Simulation summary

* Sc3CdO [Pm-3m, No. 221], (100) face: r2SCAN+rVV10 E_surf 1.58 J m-2